| Formula | System | Method | Remark | Result |
|---|---|---|---|---|
| wurtzite AlN | B$_{Al}$–S$_{N}$ pair, charge +1, atom: B with 3 N at 1.60 Å and 1 S at 2.06 Å, part of the defect | r²SCAN ΔSCF | such values missed their lab check, which had only other elements | B 1s BE shift referenced to the boron-on-aluminum defect with charge 0 0.51 eV; B 1s initial-state CLS vs. B_Al (q = 0) 0.52 eV; B 1s XPS shift due to final-state effects (referenced to boron substituting for aluminum in the 0 charge state) -0.01 eV |
| OH/NH-terminated β-Si$_{3}$N$_{4}$(0001) with 6.0 OH nm⁻² and 6.0 NH nm⁻² | B atom (bonded to 3 F, and to O of the surface) of intact adsorbed BF3, surface concentration Γ = 0.67 nm⁻² | r²SCAN ΔSCF on r²SCAN+rVV10 geometries | not checked against measurements; the surface is metastable, as it has a lower form; a bond of the surface opens | B 1s core-level shift with respect to B bound to 3 F atoms in gaseous BF$_{3}$ -3.87 eV; B 1s XPS shift due to initial-state effects, relative to B with 3 bonded F neighbors in BF$_{3}$ vapor -1.60 eV; screening term in ΔE$_{B}$(B 1s) relative to B bound to 3 F in BF$_{3}$(g) -2.27 eV |
| cubic diamond (C) | B$_{C}$–S$_{C}$ pair, charge -1, atom: B with 3 C at 1.55 to 1.57 Å and 1 S at 1.75 Å, part of the defect | PBEsol ΔSCF on r²SCAN geometries | such values missed their lab check, which had only other elements; one k-point can split like atoms by about 0.3 eV | B 1s BE shift referenced to the boron-on-carbon defect with charge -1 0.80 eV |
| bare Cu2O(111) | B atom (in B2H6; bonded to 3 H, and to O of the surface) of reacted B2H6 (rearranged), coverage 0.81 per nm² | PBEsol ΔSCF on r²SCAN+rVV10 geometries | not checked against measurements; another termination may be more stable; the surface is metastable, as it has a lower form; includes a rearrangement of the slab; other products may be lower; less sure, as electrons probably drifted into a level that the hole pulls down | B 1s binding energy shift relative to B bonded to 4 H and B in gas-phase B$_{2}$H$_{6}$ -1.81 eV |
| h-BN | C$_{B}$–V$_{B}$ pair, at the measured lattice, charge -2, atom: B with 4 N at 1.54 to 1.62 Å, 1.6 Å from the defect | HSE06 ΔSCF on r²SCAN geometries | such values missed their lab check, which had only other elements | E$_{B}$(B 1s) − E$_{B}$(B 1s, perfect crystal) -1.85 eV |
| ZnO(0001) (wurtzite, hydroxylated, 5.6 bridging OH/nm²) | B atom (bonded to 3 F, and to O of the surface) of intact adsorbed BF3, surface concentration Γ = 0.92 nm⁻² | HSE06 ΔSCF on r²SCAN+rVV10 geometries | not checked against measurements; the slab has an unscreened polarization field; a bond of the surface opens | B 1s core-level shift with respect to B bound to 3 F atoms in gaseous BF$_{3}$ -5.74 eV |
| bromellite (BeO) | B$_{Be}$–B$_{Be}$ pair, charge -2, atom: B with 2 O at 1.44 to 1.60 Å, 1 B at 1.53 Å and 1 Be at 2.09 Å, part of the defect | HSE06 ΔSCF on r²SCAN geometries | such values missed their lab check, which had only other elements | B 1s BE shift referenced to the boron-on-beryllium defect with charge +1 -6.11 eV |